Simulation summary

the gas-phase protolysis Al(C2H5)3 + CH3C(O)OH → Al(CH3C(O)O)(C2H5)2 + C2H6 by ωB97M-V//ωB97X-D3(BJ) (remark: this method missed its lab check on activation energies) → activation enthalpy at 298 K (from separated reactants, singlet path) -90.6 kJ/mol